Computed values

A lanthanum-for-hafnium substitution in monoclinic hafnium dioxide in P21/c, monoclinic (charge +1, spin 1, about C1 symmetry, nucleus: O with 1 O at 2.10 Å and 4 Hf at 2.20 to 2.45 Å, 2.1 Å from the atom with the most spin) was studied in HSE (remark: a lower, rearranged state exists), where its N_p↑ − N_p↓ in the atom's PAW sphere equals 0.383 electrons. An interstitial boron atom in low quartz (silicon dioxide) (charge +2, spin 1/2, about C1 symmetry, nucleus: O with 1 B at 1.54 Å and 2 Si at 1.71 to 1.76 Å, 1.54 Å from the atom with the most spin) was studied in HSE (remark: this charge is never the stable one), where its N_p↑ − N_p↓ in the atom's PAW sphere equals 0.019 electrons. A vacancy of Al in θ-Al2O3 in C2/m (charge +1, spin 1, on the Al site with 4 O at a mean 1.77 Å, about C1 symmetry, nucleus: O with 4 Al at 1.80 to 2.04 Å, 2.63 Å from the atom with the most spin) was studied in HSE (remark: the state is in doubt), where its N_p↑ − N_p↓ in the atom's PAW sphere equals 0.026 electrons.